Computed values

According to OFR2, a substitutional Ti impurity at the Zr site (Ti_Zr) in Zr₄Ru₇Si₆ (Im3̄m) (1 out of 8) has a density of states N(E) averaged over approximately EF ± 0.4 eV of 0.647 states/eV per atom.

According to r2SCAN meta-GGA, a sheet of Li2TeI6 has a CBM depth below vacuum of 4.22 eV.